Calculations on BaMg4SnBi2 (space group R-3m) (temperature: 900, bands: hse06, carriers: electrons, doping: 19) with AMSET without the carriers' screening of phonons (r2SCAN's bands fitted to HSE06's, with spin-orbit coupling) yield an AMSET electron drift mobility at T = 900 K of 56 cm² V⁻¹ s⁻¹, a second-best-axis μn at 900 K computed with AMSET of 73 cm² V⁻¹ s⁻¹, a polar optical phonon (POP) fraction of intrinsic electron scattering at 900 K of 90 %, an intrinsic electron–polar-phonon scattering rate at 900 K of 102.4 per ps, an AMSET carrier mobility at an n-type doping level of 10¹⁹ cm⁻³ and T = 900 K of 53 cm² V⁻¹ s⁻¹ and an electrical conductivity at an electron concentration of 10¹⁹ cm⁻³ and 900 K (AMSET) of 128 S/cm.